DFT results

formula & symmetry & case & method & frequency below which heat is carried (50%) [cm-1] & frequency below which heat is carried (90%) [cm-1] \\
\hline
BaCuO2(O2) & P-1 & at 300 K & r²SCAN & 38 & 101 \\
Ti-Fe-Rh-Al compound TiFeRhAl & F$\bar{4}$3m & 300 K & r²SCAN & 134 & 256 \\
D023 MnPd$_3$ & I4/mmm & 300 K & r²SCAN & 77 & 149 \\
Cu$_2$GeMnS$_4$ & I$\bar{4}$2m & 600 K & r²SCAN & 41 & 73 \\